At the r2SCAN on r2SCAN+rVV10 geometries level, an O atom (bonded to N, and to Si of the surface) of intact adsorbed N2O on clean NiSi(010) (Pnma setting, b the shortest axis) (areal coverage of 0.89 per square nanometer) (remark: the thin slab distorts; the surface is metastable, as it has a lower form; at best metastable, as a reacted form is lower; a bond of the surface opens) shows a ground-state QTAIM charge of O of -0.97 e, a Bader charge on core-ionised O, counting the hole's positive charge of -0.63 e and a number of electrons gained by the adsorbate on core-hole formation from Bader analysis, which overestimates the charge transfer of 0.65.

At the PBE0-D3(BJ) on r2SCAN+rVV10 geometries level, the reaction Si-O + HF → Si-F + H-O of one molecule with one Si-O bond in Si2N2O glass (at one Si–O–Si linkage of 122°, 1.63 Å breaking bond selected for a low-energy saddle point, target Si bonded to 3 O and 1 N, leaving O to 2 Si) (remark: not checked against measurements; a learned potential made the glass) shows an energy of the molecular precursor state relative to the gas-phase molecule plus the empty glass of -0.48 eV.